Simulation summary

With DFT-r2SCAN, we obtain for BeZnGe2As4 in I-4 a calculated band gap E<sub>g</sub> of 0.89 eV.